{"compound": "SnPd4In", "space_group": "No. 65", "method": "r2SCAN+rVV10", "near-Fermi-level density of states (DOS, window half-width ≈ 0.2 eV) [states/eV per atom]": 0.366}
{"compound": "Y2Zn2Pb", "space_group": "P4/mbm", "method": "r2SCAN-L", "remark": "doubtful", "near-Fermi-level density of states (DOS, window half-width ≈ 0.2 eV) [states/eV per atom]": 0.439}
{"compound": "TaMoSi3C5", "space_group": "R3m", "method": "HSE06", "near-Fermi-level density of states (DOS, window half-width ≈ 0.2 eV) [states/eV per atom]": 0.239}
{"compound": "NiAgRh5", "space_group": "No. 160", "system": "on the lattice of NiAgCu5", "method": "PBEsol", "near-Fermi-level density of states (DOS, window half-width ≈ 0.2 eV) [states/eV per atom]": 1.097}
{"compound": "Ta5Ag3", "space_group": "C2/m", "system": "-0.8% biaxial strain in the (010) plane", "method": "LDA", "near-Fermi-level density of states (DOS, window half-width ≈ 0.2 eV) [states/eV per atom]": 0.859}
{"compound": "Ag4Sn2BiSb", "space_group": "No. 22", "method": "HSE06", "near-Fermi-level density of states (DOS, window half-width ≈ 0.2 eV) [states/eV per atom]": 0.387}
{"compound": "FeB", "space_group": "No. 187", "method": "PBEsol+SOC", "near-Fermi-level density of states (DOS, window half-width ≈ 0.2 eV) [states/eV per atom]": 0.449}
{"compound": "Pt2AgCu3", "space_group": "No. 123", "method": "PBEsol+SOC", "near-Fermi-level density of states (DOS, window half-width ≈ 0.2 eV) [states/eV per atom]": 0.565}
{"compound": "Ti3Ni", "space_group": "No. 139", "method": "r2SCAN", "near-Fermi-level density of states (DOS, window half-width ≈ 0.2 eV) [states/eV per atom]": 1.323}
{"compound": "RuPt3", "space_group": "P4/nmm", "system": "at 2.5 GPa", "method": "r2SCAN", "near-Fermi-level density of states (DOS, window half-width ≈ 0.2 eV) [states/eV per atom]": 1.231}
{"compound": "Nb4Mo3Ni2", "space_group": "No. 164", "system": "-0.75% uniaxial strain along [1-100]", "method": "HSE06", "near-Fermi-level density of states (DOS, window half-width ≈ 0.2 eV) [states/eV per atom]": 0.642, "strain-induced change in total energy [meV atom⁻¹]": 0.499, "uniaxial stress σ (positive in tension) [GPa]": -1.460}
{"compound": "Na2Hg2CaBi2", "space_group": "No. 166", "system": "-2% biaxial strain in the (0001) plane", "method": "HSE06", "near-Fermi-level density of states (DOS, window half-width ≈ 0.2 eV) [states/eV per atom]": 0.331, "strain-induced change in total energy [meV atom⁻¹]": 5.216, "average of the two in-plane principal stresses (tension taken as positive) [GPa]": -1.208}
{"compound": "HfNb2P", "space_group": "Cmcm", "system": "+3% biaxial strain in the (001) plane", "method": "HLE17", "near-Fermi-level density of states (DOS, window half-width ≈ 0.2 eV) [states/eV per atom]": 0.477}
{"compound": "A15 Ta3Au", "system": "+1.2% uniaxial strain along [110]", "method": "LDA", "near-Fermi-level density of states (DOS, window half-width ≈ 0.2 eV) [states/eV per atom]": 1.481}
{"compound": "Fe3CoPdMn", "space_group": "P3m1", "method": "r2SCAN", "near-Fermi-level density of states (DOS, window half-width ≈ 0.2 eV) [states/eV per atom]": 0.635, "spin polarisation near the Fermi level [%]": -58.31, "maximum local spin moment [Bohr magnetons]": 3.711, "element-resolved orbital moment for the most magnetic element [Bohr magnetons]": 0.009}
{"compound": "CrIr3Ru2", "space_group": "No. 38", "system": "-1.5% uniaxial strain along [010]", "method": "vdW-DF3-opt1", "near-Fermi-level density of states (DOS, window half-width ≈ 0.2 eV) [states/eV per atom]": 0.766}
{"compound": "LaPtPb2Si", "space_group": "No. 107", "system": "+1.2% uniaxial strain along [110]", "method": "PBEsol", "near-Fermi-level density of states (DOS, window half-width ≈ 0.2 eV) [states/eV per atom]": 0.313, "strain-induced change in total energy [meV atom⁻¹]": 0.833, "uniaxial stress σ (positive in tension) [GPa]": 0.810}
{"compound": "In", "space_group": "I4/mmm", "system": "+2% uniaxial strain along [001]", "method": "r2SCAN", "near-Fermi-level density of states (DOS, window half-width ≈ 0.2 eV) [states/eV per atom]": 0.400, "Fermi-surface average of vF [10⁵ m/s]": 16.46}
{"compound": "S", "space_group": "I4/mmm", "method": "HISS", "near-Fermi-level density of states (DOS, window half-width ≈ 0.2 eV) [states/eV per atom]": 0.262, "Fermi-surface average of vF [10⁵ m/s]": 10.94}
{"compound": "Ti4FeRh", "space_group": "No. 123", "system": "-0.5% uniaxial strain along [110]", "method": "PBEsol", "near-Fermi-level density of states (DOS, window half-width ≈ 0.2 eV) [states/eV per atom]": 0.822, "strain-induced change in total energy [meV atom⁻¹]": 0.268, "uniaxial stress σ (positive in tension) [GPa]": -0.913}
{"compound": "Ag4InSn2Sb", "space_group": "No. 25", "method": "PBEsol", "near-Fermi-level density of states (DOS, window half-width ≈ 0.2 eV) [states/eV per atom]": 0.402, "Hill-averaged shear modulus GH [GPa]": 12.01, "aggregate Young's modulus Y (VRH) [GPa]": 34.15, "Voigt-Reuss-Hill Poisson ratio ν_VRH": 0.421, "longitudinal sound velocity vl (polycrystalline) [km s⁻¹]": 3.165, "isotropic aggregate VS [km s⁻¹]": 1.169}
{"compound": "MoMnGe", "space_group": "No. 189", "method": "r2SCAN", "near-Fermi-level density of states (DOS, window half-width ≈ 0.2 eV) [states/eV per atom]": 0.921, "spin polarisation near the Fermi level [%]": -7.17, "maximum local spin moment [Bohr magnetons]": 3.085}
{"compound": "Hg4SnS5", "space_group": "No. 166", "method": "vdW-DF-C09", "near-Fermi-level density of states (DOS, window half-width ≈ 0.2 eV) [states/eV per atom]": 0.208}
{"compound": "ZrMoCrN3", "space_group": "No. 44", "method": "N12", "near-Fermi-level density of states (DOS, window half-width ≈ 0.2 eV) [states/eV per atom]": 0.620}